Calculated properties

Q: What does r2SCAN+D4 give for the (10-2) face of Bi3SbS6 (space group #11)?
A: The VBM depth below vacuum is 5.45 eV.

Q: What does DFT (r2SCAN) give for the (110) face of Al2Cu3La (space group #65)?
A: The surface formation energy is 1.31 J m⁻².

Task: estimate the DFT (r2SCAN) result for a dilute Sc solute in Zr5HfN5 (space group #12).
Answer: solution enthalpy ΔH_sol of scandium -0.91 eV, enthalpy of solution of Sc at saturation -0.07 eV and Sc-induced volume change per dopant atom -0.4 Å3

Q: What does r2SCAN+rVV10 give for Cd7P10 (space group Fdd2)?
A: The bulk modulus B is 66 GPa.